{"formula": "CuInPr", "sg": "P-62m, no. 189", "xc": "r2SCAN", "resistivity rise at 300 K [% per K]": 0.34, "resistivity at 77 K [μΩ cm]": 14, "resistivity of 8nm wire along best of three axes at 300 K [μΩ cm]": 53, "current weighted mean free path at 300 K [nm]": 4.0, "Drude lifetime at 300 K [fs]": 8.8, "electronic thermal conductivity by Wiedemann Franz at 300 K [W/(m K)]": 11}